Calculated properties

Sc6Sn2P (P-62m); r²SCAN; nearest-neighbour Sc–P distance 2.69 Å; nearest-neighbour Sc–Sn distance 2.96 Å
KBaFeO3 (Cmce); r²SCAN+U; effective mass of electrons 36.00 m_e
La2PdCu (P2_1/m); r²SCAN; 400–700 nm absorption cross section per volume of a sphere in water in the small-particle limit 23 μm²/μm³; 700–1350 nm absorption cross section per volume of a sphere in water in the small-particle limit 6.5 μm²/μm³
C10H16 (P-421c); r²SCAN+rVV10; band gap pressure coefficient 133 meV/GPa; calculated derivative of the band gap with respect to ln V -1.58 eV; calculated volume deformation potential of the minimum direct band gap -1.58 eV; modulus of hydrostatic compression 11.9 GPa
Zr2CoRh (Pmn2_1); r²SCAN; ρλ along the worst axis 29.4 ×10⁻¹⁶ Ω m²
Cs3B6H12S4Br (P63mc); r²SCAN; valence-band separation Ev1 − Ev2 0.00 eV
DyNiGe3 (Cmmm); r²SCAN; elastic shear modulus 69.2 GPa; Young's modulus 171 GPa; Poisson's ratio (μ) 0.24; calculated density 8.22 g/cm^3; modulus of hydrostatic compression 107 GPa; universal anisotropy index A^U 0.19
SrSeO3 (P2_1/c); r²SCAN+rVV10; valence-band separation Ev1 − Ev2 0.00 eV
Ga4SnTe7 (Pc); HSE06; calculated min. direct gap 1.79 eV; calculated fundamental gap including spin–orbit effects 1.49 eV; calculated spin-orbit-corrected direct band-gap energy 1.57 eV
Ag2HgNpO6 (P-1); r²SCAN; effective mass of electrons 5.10 m_e
ordered Na0.5Li0.5LaTi2O6 (P1); r²SCAN; effective mass of electrons 1.00 m_e
C10H12MnN2O8S2 (P2_1/c); r²SCAN+rVV10; m* of holes at 3° from the normal to (100) 14 m_e; hole effective mass along b 48 m_e
C15H13MnNO5 (P-1); r²SCAN+rVV10; mean Bader atomic volume of nitrogen 9.2 Å^3; mean Bader atomic volume of hydrogen 6.4 Å^3; mean Bader atomic volume of manganese 9.6 Å^3; mean Bader atomic volume of carbon 9.7 Å^3; mean Bader atomic volume of oxygen 15.4 Å^3
RbCrOsO6 (P312); r²SCAN shifted to the HSE06 gap; n⊥c (λ = 589 nm) 2.26; nc(589 nm) 2.20
Pd3Au3Al2 (P-62m); r²SCAN; 400–700 nm absorption cross section per volume of a sphere in water in the small-particle limit 25 μm²/μm³; 700–1350 nm absorption cross section per volume of a sphere in water in the small-particle limit 4.8 μm²/μm³
CsNaPuF6 (P-31c); r²SCAN; nearest-neighbour Pu–F distance 2.16 Å; nearest-neighbour Na–F distance 2.31 Å; nearest-neighbour Cs–F distance 3.02 Å